Calculated properties

Compound	Symmetry	Theory	Computed band gap [eV]
HgZnAs	F$\bar{4}$3m, #216	AM05	0.00